Simulation summary

formula, system, theory, remark, result
the reaction AlCl* → Al* + Cl* on Al-terminated Al3Ti(110), -, rev-vdW-DF2, -, "transition-state Al–Cl bond length for the bond being broken 2.77 Å; imaginary frequency of the transition state (magnitude, rigid slab) 65 cm⁻¹; q_Bader(ads) at the TS -0.61 e; ZPE correction to Ea,fwd -0.02 eV"
reaction Al(CH3)2Cl* → Al(CH3)2* + Cl* on Al-terminated θ-CuAl2(001) precovered with 2.2 acac per nm², "1.83 nm² cell, acac: acetylacetonate", rev-vdW-DF2, the layer has a lower arrangement that the search missed; the saddle has no imaginary mode on a rigid slab; the surface itself rearranges, "transition-state Al–Cl bond length for the bond being broken 3.23 Å; q_Bader(ads) at the TS -0.28 e; ZPE correction to Ea,fwd -0.02 eV"